{"formula": "InMe3 adsorbed on amorphous SiO2 with 4.1 Si-CH3 per nm²", "case": "coverage 0.69 per nm², intact", "xc": "r2SCAN+rVV10", "remark": "one small patch, and a learned potential made the glass; at best metastable, as a reacted form is lower in r2SCAN+rVV10", "closest bonding distance of adsorbate In to surface O [angstrom]": 2.56, "largest change in In-C bond length on adsorption [angstrom]": 0.017}
{"formula": "(3-dimethylaminopropyl)dimethylindium adsorbed on bare bixbyite In2O3(111)", "case": "coverage 0.56 × 10¹⁴ cm⁻², molecular state", "xc": "r2SCAN+rVV10", "remark": "partly dissociated, with a bond stretched by over 18%; electrons probably enter the slab's conduction band, so it's sensitive to the cell and method; a lower structure may have been missed", "closest bonding distance of adsorbate In to surface O [angstrom]": 2.12, "closest bonding distance of adsorbate C to surface O [angstrom]": 1.44, "largest change in In-C bond length on adsorption [angstrom]": 1.520, "largest change in C-N bond length on adsorption [angstrom]": 0.016, "largest-magnitude change in C-C bond length on adsorption (signed) [angstrom]": -0.011}
{"formula": "InMe3 adsorbed on W(110), with half a layer of O in threefold hollows (2×1)", "case": "coverage 0.88 × 10¹⁴ cm⁻², molecular state", "xc": "r2SCAN+rVV10", "remark": "at best metastable, as a reacted form is lower in r2SCAN+rVV10", "closest bonding distance of adsorbate In to surface O [angstrom]": 2.45, "largest change in In-C bond length on adsorption [angstrom]": 0.039, "largest change in C-H bond length on adsorption [angstrom]": 0.020}
{"formula": "InMe3 adsorbed on aminated monoclinic HfO2(001), with 3.8 bridging NH2 and 3.8 bridging OH per nm²", "case": "coverage 0.95 × 10¹⁴ cm⁻², molecular state", "xc": "r2SCAN+rVV10", "remark": "the surface is metastable, as it has a lower form", "closest bonding distance of adsorbate In to surface O [angstrom]": 2.32, "largest change in In-C bond length on adsorption [angstrom]": 0.032}
{"formula": "InI3 bound to hydroxylated α-Al2O3(0001), areal density of bridging OH 15.3/nm²", "case": "coverage 0.73 × 10¹⁴ cm⁻², molecular state", "xc": "r2SCAN+rVV10", "closest bonding distance of adsorbate In to surface O [angstrom]": 2.30, "d_min(H···I) for O-H···I hydrogen bonds donated by the surface [angstrom]": 2.47, "largest change in I-In bond length on adsorption [angstrom]": 0.201}